Calculated properties

Within r2SCAN-D4/SMD//B3LYP-D4, Ge–H bond rupture by H2O attack on the Ge model cluster Ge(GeH3)3–H in liquid water (3 further explicit waters, in pure water, direct path with no adduct) (remark: this method missed its lab check; the change with temperature is unreliable; ωB97M-V's barriers for Ge and SiGe are far above those from measured etch rates) is found to have a log10 of the per-bond transition state theory rate in s⁻¹ at 80 °C in pure H2O of -14.8 and a log10 of the per-bond transition state theory rate in s⁻¹ at 160 °C in pure H2O of -11.3.